First-principles data

Crystal & Symmetry & Method & Remark & Result \\
\hline
Sc$_{2}$YAlO$_{6}$ & R$\bar{3}$, #148 & DFT-PBEsol & doubtful & m$_{h}$* (harmonic average over directions) 1.445 m0 \\
LaZnGa & P4/nmm, #129 & DFT-PBEsol & - & lowest ω$_{opt}$(Γ) (< 0 if imaginary) 83.61 cm-1; phonon-limited basal-plane resistivity at 300 K 35.09 μΩ-cm; phonon-limited resistivity along the c axis at 300 K 141.6 μΩ-cm; electron-phonon coupling strength λ 0.507; electron mean free path at 300 K 6.041 nm \\
HfTi$_{3}$O$_{8}$ & Pm, #6 & MS0 & - & volume 17.7 Å³/atom \\
InAl$_{3}$Sb$_{2}$As$_{2}$ & P3m1, #156 & TASK & - & m$_{h}$* (harmonic average over directions) 0.247 m0 \\